Calculated properties

Task: estimate the GGA-PBEsol result for CuZrO3 (space group R3) (remark: not the ground state).
Answer: net moment 0.00 μB/atom

Task: estimate the LDA result for Fe (space group I4/mmm) (remark: doubtful).
Answer: net moment 0.00 μB/atom
When Fe (bct, I4/mmm) is measured, the saturation moment per atom is 2.2 μB (40 K, 0.8 nm film on MgO(001), Au capped, polarised neutron reflection).

Q: What does GGA-PBE give for tetragonal BaNi2PAs (space group No. 99) (-1.6% uniaxial strain along [110])?
A: The net moment is 0.10 μB/atom.

Task: estimate the r²SCAN result for rhombohedral RuMn3S8 (ruthenium manganese sulfide) (space group No. 148).
Answer: net moment 0.25 μB/atom

Q: What does MS2 give for CoCu (space group R-3m) (-1.5% uniaxial strain along [11-20])?
A: The net moment is 0.87 μB/atom.

Q: What does LDA give for cubic Eu2HgBi intermetallic (space group No. 225)?
A: The net moment is 3.69 μB/atom.

Task: estimate the GGA-PBEsol result for monoclinic CdMnTe2 (cadmium manganese telluride) (space group No. 8) (+2.25% shear strain between [100] and [010]).
Answer: net moment 0.00 μB/atom

Q: What does GGA-PBE give for orthorhombic La2Co3Al9 intermetallic (space group No. 63)?
A: The net moment is 0.00 μB/atom.

Q: What does GGA-PBE give for Co4Al3Fe (space group P4/mmm) (+3% biaxial strain in the (100) plane)?
A: The net moment is 0.67 μB/atom.

Q: What does LDA give for monoclinic MnNiCl2I2 (space group No. 8) (+0.8% uniaxial strain along [001])?
A: The net moment is 1.13 μB/atom.

Q: What does SCAN give for hexagonal FeBNP (space group No. 187) (remark: not the ground state)?
A: The net moment is 0.93 μB/atom.

Q: What does LDA give for trigonal FeSe2 (iron diselenide) (space group No. 164) (remark: not the ground state)?
A: The net moment is 0.44 μB/atom.